Simulation summary

| formula | space group | case | theory | remark | result |
|---|---|---|---|---|---|
| ScNi2TaO6 | R3 | - | PET-OMat-S (machine-learned potential) | - | elastic stiffness coefficient c44 78.05 GPa; Hill-averaged Poisson ratio 0.308; speed of sound (longitudinal, polycrystalline) 6.461 km/s; v_t (polycrystal) 3.400 km/s; Debye temperature derived from elastic moduli 506.7 K |
| ErTlS2 | R-3m | - | r2SCAN | - | net magnetic moment μ 0.75 Bohr magnetons per atom |
| monoclinic InFe5S8 | C2/m, No. 12 | - | MACE-MPA-0 (machine-learned potential) | without LO-TO splitting | highest Γ-point phonon frequency 326 1/cm |
| α-tungsten hexachloride | - | sheared by +2.25% between the [1-100] and [11-20] axes | HSE06+D3 | doubtful | average electron effective mass 1.35 m_e |
| monoclinic ordered InP0.25As0.25Sb0.5 | C2, No. 5 | - | r2SCAN | - | volume 31.0 Å³/atom |
| orthorhombic Nb2W3Sn | Cmmm, No. 65 | - | r2SCAN | - | volume 17.2 Å³/atom |
| B1 zirconium nitride | - | - | PBEsol | without LO-TO splitting | highest Γ-point phonon frequency 500 1/cm |
| Hf3V3GeSi2 | P-62m | - | PBEsol | - | E_f -0.63 eV atom⁻¹ |
| La4AgS7 | C2/m | - | SevenNet-0 (machine-learned potential) | - | compression modulus 63 GPa |
| monoclinic Mo2NiAs | P21/m, No. 11 | - | PBEsol+DMFT | - | maximum dynamically screened moment of a d shell in the paramagnetic state 0.162 μ_B; largest instantaneous d-shell magnetic moment 1.785 μ_B; effective mass enhancement 1.173 |
| orthorhombic SrP6 | Fddd, No. 70 | - | PET-OMat-S (machine-learned potential) | doubtful: it relaxed to a cell whose proportions differ from the given one's by over 8% | wavenumber of the lowest-lying optical phonon at the Brillouin zone centre (negative if imaginary) -47.44 1/cm |
| Cd5OSe4 | I-4m2 | - | r2SCAN | - | Debye temperature derived from elastic moduli 181.5 K |
| rhombohedral Mn2Pd4InSn | R-3m, No. 166 | collinear AFM, moments changing sign from one (10-10) plane to the next | PBEsol | - | theoretical band gap 0.00 eV |
| monoclinic Ba2Ir3Pt | C2/m, No. 12 | - | r2SCAN | - | density of electronic states g(E) within roughly 0.4 eV on either side of the Fermi level 0.832 states/eV per atom |
| cubic NbMnRhAl | F-43m, No. 216 | - | HSE06 | - | E_f -0.35 eV atom⁻¹ |
| monoclinic ZnAlInS2Te2 | C2, No. 5 | - | r2SCAN | - | E_f -0.75 eV atom⁻¹ |
| tetragonal LuLiSn2 | P4/nmm, No. 129 | lattice fixed to that of LuZnSn2 | r2SCAN | - | density of electronic states g(E) within roughly 0.2 eV on either side of the Fermi level 0.481 states/eV per atom |
| SrCu2GeSe4 | I-42m | - | PBEsol | - | volume 22.9 Å³/atom |
| TiWS2Se2 | P-3m1 | +1% biaxial strain in the (0001) plane, other dimensions held | rVV10 | - | density of electronic states g(E) within roughly 0.4 eV on either side of the Fermi level 0.319 states/eV per atom; energy relative to the unstrained structure 2.652 meV/atom; mean in-plane normal stress in the tension-positive convention 2.012 GPa |
| rhombohedral Fe3CoSi4 | R3, No. 146 | ε_biax = +1.2% in the (0001) plane | r2SCAN | doubtful | volume 11.0 Å³/atom |
| HfW3N2 | P4mm | - | r2SCAN | - | unit-cell edge length a 3.106 Å; unit-cell parameter c 7.821 Å; density ρ 16.69 g/cm^3; mean nearest-neighbour (NN) spacing 2.179 Å |
| monoclinic AgNi3Sn3 | Cm, No. 8 | - | PBEsol+DMFT | - | maximum dynamically screened moment of a d shell in the paramagnetic state 0.050 μ_B; largest instantaneous d-shell magnetic moment 0.961 μ_B; effective mass enhancement 1.208 |
| monoclinic InSbSe | Cm, No. 8 | - | rev-vdW-DF2 | - | E_f -0.28 eV atom⁻¹ |
| tetragonal K2NaLaF6 | I4/m, No. 87 | - | HSE06 | - | unit-cell edge length a 6.301 Å; unit-cell parameter c 9.148 Å; density ρ 3.238 g/cm^3; mean nearest-neighbour (NN) spacing 2.390 Å |